Task: estimate the HISS+SOC result for a (11-20) thin film of AuK2Cs3As2 (thickness t ≈ 9 Å (ordered-cell indices), Cu substitution at the outermost Au sites).
Answer: calculated E_g 0.61 eV

Q: What does HSE03 give for the (11-20) HgCdTe2 surface (space group P3m1, no. 156) (11.5-Å-thick slab)?
A: The calculated E_g is 1.44 eV.